At the transition-state theory on r2SCAN+rVV10 level, an isolated Ru adatom on Cu(111) whose top layer contains Ag at a fraction of 1/4 (remark: not checked against measurements; the added element's arrangement is assumed; the prefactor is assumed, and may be tenfold off) shows a rate constant kex(25 °C) per path for exchange with a surface atom of 3e-06 s⁻¹, a rate constant kex(100 °C) per path for exchange with a surface atom of 0.012 s⁻¹ and a rate constant kex(250 °C) per path for exchange with a surface atom of 160 s⁻¹.